Pt6CoMn (P4mm, No. 99) (uniaxially strained by +1% along [100]) was studied in PET-OMat-S (machine-learned potential), where its E(ε) − E(0) equals 0.626 meV/atom and its uniaxial stress (tension positive) equals 1.365 GPa.
A sheet of WSSe (+1% biaxial strain in its plane) was studied in DFT (PBEsol), where its E(ε) − E(0) equals 3.087 meV/atom and its mean in-plane stress (σ_xx + σ_yy)/2 (negative in compression) equals 1.628 N/m.
Within SevenNet-0 (machine-learned potential), AlIn3O6 (R3, No. 146) (-2% (10-10) biaxial strain) is found to have an E(ε) − E(0) of 7.299 meV/atom and a half-trace of the in-plane stress tensor (compression negative) of -4.919 GPa.
An ultrathin sheet of NbLuS6 (ε_yy = +3%, other strain components zero, y in-plane and ⊥ shortest lattice vector) was studied in PET-MAD-S 1.6 (machine-learned potential), where its E(ε) − E(0) equals 5.277 meV/atom and its σ_2D (uniaxial, tensile positive) equals 2.337 N/m.
Nb2W3C2N3 (Pm) (+3% biaxial strain in the (010) plane, other dimensions held) was studied in DFT (LDA) (remark: doubtful), where its E(ε) − E(0) equals 49.19 meV/atom.
Within DFT (r2SCAN), cubic aluminum trifluoride (+2% (001) biaxial strain) is found to have an E(ε) − E(0) of 8.847 meV/atom and a half-trace of the in-plane stress tensor (compression negative) of 6.565 GPa.
Within DFT (r2SCAN), Sr2AlNbO6 (P4/mmm) (-3% biaxial strain in the (100) plane) is found to have an E(ε) − E(0) of 28.05 meV/atom and a half-trace of the in-plane stress tensor (compression negative) of -13.29 GPa.
Zn4MgO5 (C2/m, No. 12) (-1% (001) biaxial strain) was studied in MACE-MPA-0+D3(BJ) (machine-learned potential), where its E(ε) − E(0) equals 1.808 meV/atom and its half-trace of the in-plane stress tensor (compression negative) equals -2.984 GPa.
CuPt-ordered Ga2PAs (+2% (0001) biaxial strain) was studied in WC, where its E(ε) − E(0) equals 9.099 meV/atom and its half-trace of the in-plane stress tensor (compression negative) equals 3.251 GPa.
Within DFT (PBEsol), ZnYPO (R-3m, No. 166) (+1.6% biaxial strain in (10-10), no Poisson relaxation) is found to have an E(ε) − E(0) of 6.087 meV/atom and a half-trace of the in-plane stress tensor (compression negative) of 3.791 GPa.
Ti3SrBa2O9 (Pmm2, No. 25) (uniaxially strained by -3.6% along [001]) was studied in SevenNet-l3i5+D3(BJ) (machine-learned potential) (remark: doubtful), where its E(ε) − E(0) equals 6.230 meV/atom and its uniaxial stress (tension positive) equals -5.080 GPa.
NbTaAsP (Imm2, No. 44) (-2.4% (100) biaxial strain) was studied in PET-MAD-S 1.6 (machine-learned potential), where its E(ε) − E(0) equals 17.91 meV/atom and its half-trace of the in-plane stress tensor (compression negative) equals -7.350 GPa.
Within DFT (LDA), fresnoite (TiBa2Si2O8) (-0.75% (100) biaxial strain) is found to have an E(ε) − E(0) of 0.773 meV/atom and a half-trace of the in-plane stress tensor (compression negative) of -1.071 GPa.
Within AM05, Cd5S2SeTe2 (I-4m2) (+2.4% uniaxial strain along [001]) is found to have an E(ε) − E(0) of 1.345 meV/atom and a uniaxial stress (tension positive) of 0.610 GPa.
marcasite-type FeSe2 (Pnnm) (+1.2% uniaxial strain along [010]) was studied in DFT (PBEsol) (remark: doubtful), where its E(ε) − E(0) equals 2.120 meV/atom and its uniaxial stress (tension positive) equals 3.638 GPa.
Zn3CdS2Te2 (P-4m2, No. 115) (+1.6% (001) biaxial strain) was studied in CHGNet 0.3.0 (machine-learned potential) (remark: doubtful: it relaxed to a cell whose proportions differ from the given one's by over 8%), where its E(ε) − E(0) equals 1.045 meV/atom and its half-trace of the in-plane stress tensor (compression negative) equals 0.359 GPa.
TiAl3C3 (P63/mmc) (-1% biaxial strain in the (0001) plane) was studied in MACE-MPA-0 (machine-learned potential), where its E(ε) − E(0) equals 3.413 meV/atom and its half-trace of the in-plane stress tensor (compression negative) equals -5.070 GPa.
Within PBE+D3(BJ), Ti4HfSe10 (P-3m1, No. 164) (+0.8% (0001) biaxial strain) is found to have an E(ε) − E(0) of 0.844 meV/atom and a half-trace of the in-plane stress tensor (compression negative) of 1.071 GPa.
AlGaAs2 (Cm, No. 8) (+1.6% (100) biaxial strain) was studied in GFN1-xTB (tight binding), where its E(ε) − E(0) equals 4.654 meV/atom and its half-trace of the in-plane stress tensor (compression negative) equals 1.980 GPa.
Within EAM (force field), Ni2Fe5 (C2/m, No. 12) (-1.2% (001) biaxial strain) is found to have an E(ε) − E(0) of 3.651 meV/atom and a half-trace of the in-plane stress tensor (compression negative) of -4.556 GPa.
Al4GeSiS10 (Pmn2_1, No. 31) (+1.6% biaxial strain in (001), no Poisson relaxation) was studied in PET-OMat-S (machine-learned potential), where its E(ε) − E(0) equals 4.298 meV/atom and its half-trace of the in-plane stress tensor (compression negative) equals 1.910 GPa.
NiKP3O9 (R3, No. 146) (+0.75% (11-20) biaxial strain) was studied in CHGNet 0.3.0 (machine-learned potential), where its E(ε) − E(0) equals 0.248 meV/atom and its half-trace of the in-plane stress tensor (compression negative) equals 0.347 GPa.
Ni3Co3FeMn (P-4m2, No. 115) (-2% (001) biaxial strain) was studied in SevenNet-l3i5 (machine-learned potential), where its E(ε) − E(0) equals 6.190 meV/atom and its half-trace of the in-plane stress tensor (compression negative) equals -4.640 GPa.
AlGa2As2Sb (P3m1, No. 156) (uniaxially strained by +1.5% along [11-20]) was studied in DFT (PBEsol), where its E(ε) − E(0) equals 1.470 meV/atom and its uniaxial stress (tension positive) equals 1.337 GPa.
Within MACE-MPA-0 (machine-learned potential), Ir3Mn3La2Ge4 (P2/m, No. 10) (-0.75% (001) biaxial strain) is found to have an E(ε) − E(0) of 1.223 meV/atom and a half-trace of the in-plane stress tensor (compression negative) of -1.492 GPa.
Within GFN1-xTB (tight binding), Ti4CN3 (Cmmm, No. 65) (uniaxially strained by +0.8% along [001]) is found to have an E(ε) − E(0) of 0.602 meV/atom and a uniaxial stress (tension positive) of 2.328 GPa.
Sn2Cu3Ag3 (Pm, No. 6) (+1.5% biaxial strain in (001), no Poisson relaxation) was studied in PET-OMAD-S (machine-learned potential), where its E(ε) − E(0) equals 4.734 meV/atom and its half-trace of the in-plane stress tensor (compression negative) equals 3.031 GPa.
Ga4P2AsSb (Pmm2, No. 25) (+2% biaxial strain in (100), no Poisson relaxation) was studied in GFN1-xTB (tight binding), where its E(ε) − E(0) equals 8.769 meV/atom and its half-trace of the in-plane stress tensor (compression negative) equals 2.755 GPa.
LaRbAsCl (R3m, No. 160) (+1% (0001) biaxial strain) was studied in DFT (PBE), where its E(ε) − E(0) equals 0.943 meV/atom and its half-trace of the in-plane stress tensor (compression negative) equals 0.564 GPa.
Within DFT (PBE), GeSn2N4 (P2_1/m, No. 11) (+2% (001) biaxial strain) is found to have an E(ε) − E(0) of 6.929 meV/atom and a half-trace of the in-plane stress tensor (compression negative) of 3.608 GPa.
Within MACE-MPA-0+D3(BJ) (machine-learned potential), Ba5In4S7Te4 (Imm2) (+2% biaxial strain in the (001) plane) is found to have an E(ε) − E(0) of 4.931 meV/atom and a half-trace of the in-plane stress tensor (compression negative) of 1.208 GPa.
ZnCd4Te5 (Imm2, No. 44) (-3% (001) biaxial strain) was studied in DFT (PBE), where its E(ε) − E(0) equals 8.994 meV/atom and its half-trace of the in-plane stress tensor (compression negative) equals -1.383 GPa.